[vdW-DF2] BaIr2Tl5 intermetallic (No. 71): density of states within about 0.2 eV of the Fermi level = 0.497 states/eV per atom
[optB88-vdW] Ba2NiPtRu2Ge4 (No. 115): density of states within about 0.2 eV of the Fermi level = 0.344 states/eV per atom
[LDA] VCd3 intermetallic (No. 221), at the lattice parameters of NbCd3: density of states within about 0.2 eV of the Fermi level = 0.748 states/eV per atom, mean Fermi velocity = 2.753 10⁵ m/s, largest spin moment on one atom = 0.000 μB
[r²SCAN] CaLi2Ga intermetallic (No. 225): density of states within about 0.2 eV of the Fermi level = 0.662 states/eV per atom, mean Fermi velocity = 3.896 10⁵ m/s, shear modulus (Hill average) = 14.88 GPa, Young's modulus (Hill average) = 38.55 GPa, Poisson's ratio (Hill average) = 0.295, longitudinal speed of sound in a polycrystal = 4.439 km/s
[LDA] LaTiZr6 (P-6m2): density of states within about 0.2 eV of the Fermi level = 1.054 states/eV per atom
[vdW-DF-C09] ZrTiV3Ir (R3m): density of states within about 0.2 eV of the Fermi level = 0.601 states/eV per atom
[TM] NbSn2S5Se (No. 156), -2.25% strain applied along the [11-20] axis: density of states within about 0.2 eV of the Fermi level = 0.261 states/eV per atom
[PBEsol] Sr2LaWO6 (C2/m), +1% biaxial strain in the (001) plane, other dimensions held: density of states within about 0.2 eV of the Fermi level = 0.429 states/eV per atom, energy relative to the unstrained cell = 2.197 meV/atom, mean in-plane stress, positive in tension = 2.642 GPa
[r²SCAN] indium gallium arsenide (In3Ga2As5) (No. 123) (remark: doubtful): density of states within about 0.2 eV of the Fermi level = 0.338 states/eV per atom
[r²SCAN] Co4PtNi4 intermetallic (No. 139), +2.4% strain applied along the [100] axis: density of states within about 0.2 eV of the Fermi level = 0.880 states/eV per atom, spin polarisation near the Fermi level = -67.67 %, largest spin moment on one atom = 1.977 μB, energy relative to the unstrained cell = 4.820 meV/atom, uniaxial stress, positive in tension = 5.140 GPa
[vdW-DF-cx] silver rhodium silicide (AgRhSi2) (No. 11): density of states within about 0.2 eV of the Fermi level = 0.270 states/eV per atom
[rev-vdW-DF2] MoTaS4 (P-6m2): density of states within about 0.2 eV of the Fermi level = 0.409 states/eV per atom
[WC] RhRu7 intermetallic (No. 225): density of states within about 0.2 eV of the Fermi level = 1.018 states/eV per atom
[LAK] HfTi4N5 (Immm): density of states within about 0.2 eV of the Fermi level = 0.398 states/eV per atom
[LDA] manganese rhodium cobalt silicide (MnRhCoSi) (No. 216), -2% isotropic strain within the (001) plane: density of states within about 0.2 eV of the Fermi level = 0.525 states/eV per atom, mean Fermi velocity = 3.556 10⁵ m/s, spin polarisation near the Fermi level = 7.14 %, largest spin moment on one atom = 3.103 μB, magnetocrystalline anisotropy (positive for an easy axis) = 0.106 meV/atom, magnetocrystalline anisotropy per volume (positive for an easy axis) = 1.449 MJ/m³
[HSE06] IrPd3 intermetallic (No. 221) (remark: doubtful): density of states within about 0.2 eV of the Fermi level = 0.710 states/eV per atom, mean Fermi velocity = 5.588 10⁵ m/s
[r²SCAN] RhAuCu4 intermetallic (No. 47): density of states within about 0.2 eV of the Fermi level = 0.679 states/eV per atom
[LDA] Al3Sb2Se (No. 71): density of states within about 0.2 eV of the Fermi level = 0.271 states/eV per atom
[r²SCAN] palladium silicide (Pd2Si) (No. 189), -3% isotropic strain within the (11-20) plane: density of states within about 0.2 eV of the Fermi level = 0.191 states/eV per atom, energy relative to the unstrained cell = 12.45 meV/atom, mean in-plane stress, positive in tension = -4.735 GPa
[rVV10] yttrium silicide (Y3Si) (No. 166): density of states within about 0.2 eV of the Fermi level = 1.748 states/eV per atom, mean Fermi velocity = 1.995 10⁵ m/s
[rev-vdW-DF2] 1T-Nb2CS2 (No. 164), at p = 1.5 GPa: density of states within about 0.2 eV of the Fermi level = 0.282 states/eV per atom
[optB86b-vdW] FeSi-type CrGe, noncoplanar tetrahedral spin state: density of states within about 0.2 eV of the Fermi level = 1.244 states/eV per atom, largest spin moment on one atom = 0.573 μB, energy relative to the parallel start = 16.39 meV per Cr atom
[PBEsol] Pb2SnSiAs4 (I-42m): density of states within about 0.2 eV of the Fermi level = 0.456 states/eV per atom
[LDA] CoAgBi6 intermetallic (No. 148): density of states within about 0.2 eV of the Fermi level = 0.675 states/eV per atom, elastic constant C11 = 75.22 GPa, elastic constant C12 = 76.87 GPa, elastic constant C13 = 51.38 GPa, elastic constant C33 = 70.45 GPa, elastic constant C44 = 23.49 GPa